Computed values

HfRhPb (Pnma), +0.75% uniaxial strain along [100] / DFT (r2SCAN) / maximum first-shell bond length around hafnium 3.560 Å / mean ε_trans -0.199 %
Sn2SeTe, sheet, in-plane εxx = εyy = -1% / DFT (LDA) / valence band maximum below the vacuum level 4.40 eV
BiAuTe (C2/c), (001)-plane biaxial strain: +0.8% / DFT (r2SCAN) / strain energy per atom 0.831 meV atom⁻¹ / average in-plane stress (tensile positive) 0.550 GPa
Al6CuAgCo2 (P3m1), pressurized to 12 GPa / DFT (r2SCAN) / lattice parameter along the a axis 3.971 Å / unit-cell parameter c 9.888 Å / mass per unit volume 5.548 g/cm³ / mean nearest-neighbor separation 2.344 Å / distance from cobalt to the closest atom in its first coordination shell 2.281 Å / maximum first-shell bond length around cobalt 2.718 Å
SrCa3V2O8 (Amm2) / DFT (r2SCAN) / net magnetization 0.14 Bohr magnetons per atom
YBi3Mo4N12 (C2) / DFT (PBEsol) / cell volume per atom 15.4 Å^3/atom
Cu4KS3 (P4/mmm), (001)-plane biaxial strain: -2% / DFT (r2SCAN) / lattice parameter along the a axis 3.774 Å / unit-cell parameter c 9.552 Å / mass per unit volume 4.754 g/cm³ / mean nearest-neighbor separation 2.434 Å / distance from copper to the closest atom in its first coordination shell 2.290 Å / maximum first-shell bond length around copper 3.074 Å [measured: unstrained Cu4KS3 (Cu4KS3 type, P4/mmm): a = 3.908, c = 9.28 Å (single crystal, X-ray diffraction); unstrained Cu4KS3 (tetragonal, P4/mmm): density 4.565 g/cm³ (X-ray density)]
Sb4Te3 (R-3m), -4.5% strain applied along the [11-20] axis / DFT (r2SCAN) / lattice parameter along the a axis 4.295 Å / mass per unit volume 6.198 g/cm³ / mean nearest-neighbor separation 2.976 Å / distance from antimony to the closest atom in its first coordination shell 2.884 Å / maximum first-shell bond length around antimony 3.169 Å / mean ε_trans 2.294 % [measured: unstrained Sb4Te3 (laitakarite type, R-3m): a = 4.26, c = 41.55 Å]
ZnAu3Y4 (P4/mmm), (001)-plane biaxial strain: -2% / hybrid DFT (HSE06) (remark: doubtful) / strain energy per atom 8.839 meV atom⁻¹
ZnBa2O3 (Immm), +2% [100] uniaxial strain, lateral dimensions fixed / PBEsol+D3(BJ) / mh* (harmonic average over directions) 1.435 mₑ / strain energy per atom 2.724 meV atom⁻¹ / σ (uniaxial, tension positive) 2.522 GPa
BiInSb2S3Te3 (Cm), Cm ordering, 100% unlike pairs / DFT (r2SCAN) (remark: doubtful: it includes the strain energy of another functional's geometry) / formation enthalpy -0.28 eV/atom
Sn3SeS3Te2 (P3m1) / rev-vdW-DF2 / D(E) averaged from about 0.2 eV below to about 0.2 eV above EF 0.353 states/eV per atom